Computed values

Si-O bond-breaking step in wet etching of SiO2 (modeled by the Si(OH)F2-OSiH3 cluster) by liquid water, model with 4 extra explicit waters, reacting associatively in pure water; r2SCAN-D4/SMD//B3LYP-D4 (remark: this method missed its lab check); ΔG of the reactant complex vs. separated reactants (25 °C): 11.0 kJ/mol; relative Gibbs energy of TS1 (Si-O formation, 25 °C, separated reactants taken as zero): 27.5 kJ/mol; Gibbs free energy of the first intermediate (adduct) relative to the separated reactants at 25 °C: 15.3 kJ/mol; G_rel of the 2nd TS (H transfer, 25 °C, reference: reactants at infinite separation): 15.9 kJ/mol; relative Gibbs energy of the adduct INT2 (25 °C, separated reactants as zero): 9.5 kJ/mol; Gibbs free energy change at 25 °C from the isolated reactants to the third transition state (transfer of hydrogen): 31.8 kJ/mol
cleavage of the Si–O bond by H3PO4 in water for the SiH(GeH3)2-OH cluster model of SiGe, with 3 extra water molecules treated explicitly, 1 mol L⁻¹ etchant, direct pathway involving no adduct; r2SCAN-D4/SMD//B3LYP-D4 (remark: this method missed its lab check); ΔG of the reactant complex vs. separated reactants (25 °C): 11.9 kJ/mol; free energy of the activated complex relative to the isolated reactants, new Si-O bond forming as an old Si-O bond breaks with H transfer, 25 °C: 56.3 kJ/mol; free energy of the product complex with respect to the isolated reactants at 25 °C: 2.1 kJ/mol
aqueous cleavage of the Ga-O bond of Ga(OH)2(H2O)-OIn(OH)2(H2O) (a cluster model of an oxide of In, Ga, Zn or Sn, such as IGZO or ITO) by HF with H3O⁺, pathway with the new ligand coordinating to the metal first, 3 additional explicit waters, preformed etchant complex at 1 mol/L; PBE0-D3(BJ)/SMD//B3LYP-D4 (remark: this method missed its lab check; includes the metal's uptake of water; the metal may hold too few waters; forms with a further bridge, which can be much lower, were left out); ΔG of the reactant complex vs. separated reactants (25 °C): -105.9 kJ/mol; relative Gibbs energy of TS1 (Ga-F formation, 25 °C, separated reactants taken as zero): -73.1 kJ/mol; relative Gibbs energy ΔG of the intermediate (bond uncleaved, incoming non-water group bound to the metal, 25 °C, separated reactants as zero): -105.4 kJ/mol; Gibbs free energy of TS2 (Ga–O bond cleavage) relative to the separated reactants at 25 °C: -70.9 kJ/mol; free energy of the product complex with respect to the isolated reactants at 25 °C: -98.9 kJ/mol
silicon nitride wet-etch step in which aqueous H3O⁺ breaks the Si-N bond of the model cluster SiF3-NHSiH3 by acid hydrolysis, no additional explicit H2O molecules, 1 mol/L etchant, associative route; PBE0-D3(BJ)/SMD//B3LYP-D4 (remark: this method missed its lab check; with so few waters the separated reactants lie too high, so the etchant seems too reactive); ΔG of the reactant complex vs. separated reactants (25 °C): 11.8 kJ/mol; relative Gibbs energy of TS1 (Si-O formation, 25 °C, separated reactants taken as zero): 22.3 kJ/mol; free energy ΔG of the reaction intermediate referenced to infinitely separated reactants (adduct, 25 °C): -15.2 kJ/mol; free energy of the second transition state (Si–N bond breaking and hydrogen transfer) with respect to the isolated reactants at 25 °C: 76.5 kJ/mol; free energy of the product complex with respect to the isolated reactants at 25 °C: -81.2 kJ/mol
HCl-assisted oxidation by H2O2 in water of the Ge-Si bond in a GeH(SiH3)2-SiH3 cluster representing SiGe, 3 more explicit waters, c(etchant) = 1 mol/L, etchant preassembled, oxidation in one step; LC-ωPBE-D3(BJ)/SMD//B3LYP-D4 (remark: this method missed its lab check); ΔG of the reactant complex vs. separated reactants (25 °C): 28.8 kJ/mol; Gibbs energy barrier ΔG‡ from separated reactants, new Ge-O and Si-O bonds, cleaved Ge-Si and O-O bonds and 2 H transfers, 25 °C: 159.2 kJ/mol; free energy of the product complex with respect to the isolated reactants at 25 °C: -412.3 kJ/mol
aqueous cleavage of the Ge-Ge bond of Ge(OH)2-Ge on an edge of a ten-atom cage cut from germanium and capped with H, as on a (100) face (a cluster model of germanium) by F⁻, plus 3 explicit H2O, etchant conc. 1 M, proceeding associatively; LC-ωPBE-D3(BJ)/SMD//B3LYP-D4 (remark: this method missed its lab check); ΔG of the reactant complex vs. separated reactants (25 °C): 23.1 kJ/mol; relative Gibbs energy of TS1 (Ge-F formation, 25 °C, separated reactants taken as zero): 79.6 kJ/mol; Gibbs free energy of the first intermediate (adduct) relative to the separated reactants at 25 °C: 49.5 kJ/mol; Gibbs free energy ΔG at 25 °C of the second transition state, in which the Ge–Ge bond breaks, referenced to infinitely separated reactants: 127.9 kJ/mol; Gibbs free energy change at 25 °C from the separated reactants to the second intermediate, with the bond broken and a new group bonded to the central atom: 121.5 kJ/mol; Gibbs free energy change at 25 °C from the isolated reactants to the third transition state (transfer of hydrogen): 137.9 kJ/mol
Si-C bond breaking by OH⁻ in the water-solvated Si(OH)3-CH3 cluster model of a low-permittivity organosilicate, plus 4 explicit H2O, etchant conc. 1 M, proceeding associatively; DLPNO-CCSD(T)/CBS//B3LYP-D4 plus ωB97M-V/SMD solvation (remark: this method missed its lab check); ΔG of the reactant complex vs. separated reactants (25 °C): -10.0 kJ/mol; relative Gibbs energy of TS1 (Si-O formation, 25 °C, separated reactants taken as zero): 53.1 kJ/mol; free energy ΔG of the reaction intermediate referenced to infinitely separated reactants (adduct, 25 °C): 32.8 kJ/mol; ΔG of TS2 vs. separated reactants (Si–C cleavage + H transfer, 25 °C): 125.9 kJ/mol; free energy of the product complex with respect to the isolated reactants at 25 °C: -102.9 kJ/mol
H3O⁺-mediated Ge–Si bond hydrolysis in Ge(SiH3)3–SiH3 (SiGe cluster model) in aqueous solution, microsolvated by 3 additional H2O, c(etchant) = 1 mol/L, dissociative path; LC-ωPBE-D3(BJ)/SMD//B3LYP-D4 (remark: this method missed its lab check); ΔG of the reactant complex vs. separated reactants (25 °C): 31.5 kJ/mol; Gibbs energy of the first transition state relative to the separated reactants (Ge-Si breaks and 2 H transfers, 25 °C): 216.8 kJ/mol; ΔG(separated reactants → intermediate) for bond cleavage without replacement at 25 °C: 174.2 kJ/mol; G(TS2) − ΣG(isolated reactants) for the Ge–O bond-forming step at 25 °C: 199.7 kJ/mol; free energy of the product complex with respect to the isolated reactants at 25 °C: 65.9 kJ/mol
the aqueous cleavage of the Sc-O bond of ScF2(H2O)-OSc(OH)2(H2O) (a cluster model of Sc2O3) by HF with H3O⁺, 3 further explicit waters, etchant at 1 mol/L, its parts already together, a path on which the metal first binds the new group; LC-ωPBE-D3(BJ)/SMD//B3LYP-D4 (remark: this method missed its lab check; includes the metal's uptake of water; the metal may hold too few waters; forms with a further bridge, which can be much lower, were left out); ΔG of the reactant complex vs. separated reactants (25 °C): -156.0 kJ/mol
the aqueous cleavage of the Ge-Si bond of GeH(OH)2-SiH3 (a cluster model of SiGe) by NH2O⁻, 3 further explicit waters, etchant at 1 mol/L, associative path; PBE0-D3(BJ)/SMD//B3LYP-D4 (remark: this method missed its lab check); ΔG of the reactant complex vs. separated reactants (25 °C): -4.6 kJ/mol; G_rel of the Ge–O bond-forming, H-transfer transition state TS1 (25 °C, zero at separated reactants): 18.6 kJ/mol; Gibbs free energy of the first intermediate (adduct) relative to the separated reactants at 25 °C: 12.9 kJ/mol; Gibbs free energy of TS2 (Ge–Si bond cleavage) relative to the separated reactants at 25 °C: 87.2 kJ/mol; Gibbs free energy change at 25 °C from the separated reactants to the second intermediate, with the bond broken and a new group bonded to the central atom: 66.3 kJ/mol; Gibbs free energy change at 25 °C from the isolated reactants to the third transition state (transfer of hydrogen): 76.1 kJ/mol
the aqueous cleavage of the Hf-O bond of HfF3-OHf(OH)3 (a cluster model of HfO2) by HF2⁻, 3 further explicit waters, etchant at 1 mol/L, a path on which the metal first binds the new group; ωB97M-V/SMD//B3LYP-D4 (remark: this method missed its lab check; includes the metal's uptake of water; the metal may hold too few waters; forms with a further bridge, which can be much lower, were left out); ΔG of the reactant complex vs. separated reactants (25 °C): -105.9 kJ/mol; G_rel of the Hf–F bond-forming, H-transfer transition state TS1 (25 °C, zero at separated reactants): -86.0 kJ/mol; relative free energy ΔG of IM1 at 25 °C (bond still intact, new ligand other than water at the metal centre, separated reactants taken as zero): -185.5 kJ/mol; Gibbs free energy of TS2 (Hf–F bond formation with H transfer) relative to the separated reactants at 25 °C: -144.2 kJ/mol; Gibbs free energy of the second intermediate (bond intact, new non-water ligand on the metal) relative to the separated reactants at 25 °C: -213.0 kJ/mol; relative Gibbs energy of TS3 (Hf-O scission, 25 °C, separated reactants = 0): -156.7 kJ/mol
Si-O bond breaking by OH⁻ in the water-solvated Si(CH3)(OH)2-OSiH3 cluster model of a low-permittivity organosilicate, microsolvated with 1 extra H2O, 1 mol·L⁻¹ etchant, associative (via adduct); LC-ωPBE-D3(BJ)/SMD//B3LYP-D4 (remark: this method missed its lab check; with so few waters the separated reactants lie too high, so the etchant seems too reactive); ΔG of the reactant complex vs. separated reactants (25 °C): -20.0 kJ/mol; G_rel of the Si–O bond-forming, H-transfer transition state TS1 (25 °C, zero at separated reactants): 35.7 kJ/mol; free energy ΔG of the reaction intermediate referenced to infinitely separated reactants (adduct, 25 °C): 7.3 kJ/mol; Gibbs free energy of TS2 (Si–O bond cleavage) relative to the separated reactants at 25 °C: 12.5 kJ/mol; free energy of the product complex with respect to the isolated reactants at 25 °C: -23.2 kJ/mol